Calculated properties

Within DFT-r2SCAN, grain boundary diffusion of B along the Σ5 (210)[001] symmetric tilt grain boundary in fcc Ir (remark: this method missed its lab check) is found to have an E(substitutional B) − E(most stable B state there) of 1.16 eV and a relative energy of interstitial B, referenced to the most stable B state there of 0.00 eV.